Simulation summary

[PBE] FePBr8 [F-43m, cubic]: maximum local magnetic moment = 3.62 Bohr magnetons, μ_0M = 0.00 T, energy change from FM to the most stable non-FM ordering = -4 meV per magnetic atom
[r²SCAN+U] Mo2Fe2Tl3O13 [Cm, monoclinic]: maximum local magnetic moment = 3.90 Bohr magnetons, μ_0M = 0.00 T, energy change from FM to the most stable non-FM ordering = -12 meV per magnetic atom